Calculated properties

[r²SCAN] AlWSbO6 in P3, #143: net moment = 0.00 μB per atom
[r²SCAN] Hf2Ta3Pd in P4/mmm: energy of formation = -0.23 eV per atom
[AMSET (r2SCAN's bands fitted to HSE06's, with spin-orbit coupling)] Ac2O2Te in I4/mmm, #139, temperature: 300, bands: hse06, carriers: holes, doping: 19: mobility of holes at 300 K by AMSET = 21 cm²/(V s), mobility of holes at 300 K by AMSET along the second-best axis = 30 cm²/(V s), share of polar phonons in the pure crystal's scattering of holes at 300 K = 96 %, rate at which polar phonons scatter holes in the pure crystal at 300 K = 159.4 per ps, mobility with 10¹⁹ holes per cm³ at 300 K by AMSET = 37 cm²/(V s), conductivity with 10¹⁹ holes per cm³ at 300 K by AMSET = 59 S/cm
[r²SCAN] PbCdS2 in R-3m, #166: energy of formation = -0.69 eV per atom
[HSE06, of the electrons alone, at long wavelengths] LuTiNbO6 in Imm2, #44: birefringence = 0.030, refractive index = 2.498
[r²SCAN] ThNi2Si2 in I4/mmm, #139: phonon-limited resistivity at 300 K along the best direction in r2SCAN = 11.81 μΩ cm, ratio of the highest to the lowest resistivity by direction in r2SCAN = 2.02, phonon-limited resistivity at 77 K by Ziman's formula in r2SCAN = 2.79 μΩ cm, rise of the phonon-limited resistivity with temperature at 300 K in r2SCAN = 0.37 % per K, Drude lifetime of the electrons at 300 K in r2SCAN = 12.1 fs, plasma energy in r2SCAN = 4.76 eV
[r²SCAN] Na2PtF6 in P321: density = 4.62 g/cm³, energy above competing phases = -164 meV/atom, cohesive energy = 3.76 eV/atom
[r²SCAN] Si3O4NCl in Cm, #8: density = 2.70 g/cm³, energy above competing phases = 32 meV/atom, cohesive energy = 5.93 eV/atom
[r²SCAN] KNi3HgS2 in R-3m, #166 (remark: the magnetic order is undecided): net moment = 0.00 μB per atom
[r²SCAN] ZnGa3 in Pm-3m, #221: net moment = 0.00 μB per atom
[r²SCAN] CsPd3HgO2 in R-3m, #166: energy of formation = -0.56 eV per atom
[isotropic Eliashberg theory in r2SCAN] LaRu2Ga2B in P4/mmm: superconducting temperature by isotropic Eliashberg theory in r2SCAN = 0.0 K
[r²SCAN] NiP8 in C2/m, #12: density = 3.14 g/cm³, energy above competing phases = 36 meV/atom, cohesive energy = 3.64 eV/atom, states at Fermi level = 0.01 per eV per atom
[r²SCAN] YCu2Si2 in I4/mmm, #139: volume = 15.6 Å³ per atom
[r2SCAN+rVV10] Y2MgCBr4 in R-3m: volume = 24.6 Å³ per atom
[GGA-PBEsol] Sr2PtH6 in Fm-3m, #225: resistivity at 300 K of a square wire 8 nm wide = 139.4 μΩ cm
[PBEsol, with HSE06's band energies] RbInSe2 in I4/mcm, carriers: electrons: electron mobility from full matrix elements, along the best axis = 210 cm²/(V s), electron mobility in the basal plane, where the crystal is tetragonal, trigonal or hexagonal = 130 cm²/(V s), electron mobility along c = 210 cm²/(V s), weighted electron mobility, the mobility times the density-of-states mass to the power 3/2 = 20 cm²/(V s), momentum relaxation time of electrons = 23 fs, size of the Seebeck coefficient with 10¹⁸ electrons per cm³, by that model = 300 μV/K
[GGA-PBEsol] ScAlGe in Cmcm, #63: rise of the phonon-limited resistivity with temperature at 300 K = 0.38 % per K
[r2SCAN+rVV10] KAuBr4 in I4/mcm: density = 4.74 g/cm³, energy above competing phases = 43 meV/atom, cohesive energy = 2.57 eV/atom [lab value: KAuBr4 (P21/c): density = 4.84 g/cm³ (pycnometry)]
[r2SCAN+rVV10] CaCuP in P63/mmc: width of the hyperbolic range of photon energy = 0.00 eV, chroma C* = 1, lightness L* = 75, redness a* = 1, yellowness b* = 0.00, share of sunlight that a flat surface absorbs = 60 %
[r2SCAN+rVV10] GeOSe in Cmc2_1, #36 (remark: without LO-TO splitting): top optical phonon = 862 cm⁻¹
[G0W0@r2SCAN] LiIn3P2S2 in P-4m2, #115, start: r²SCAN: least direct gap by G0W0 from r2SCAN = 2.10 eV, excess of the least direct gap over the band gap by G0W0 from r2SCAN = 0.00 eV
[r²SCAN] BaAl2Si2 in Cmcm, #63: energy of formation = -0.30 eV per atom
[the learned potential PET-MAD, at its own relaxed structure and not DFT's] CsScO2 in I-42d: volume in a learned potential, at its own relaxed structure = 20.74 Å³ per atom, formation energy in a learned potential, at its own relaxed structures = -2.944 eV per atom, energy above rivals in a learned potential, at its own relaxed structures = -26 meV per atom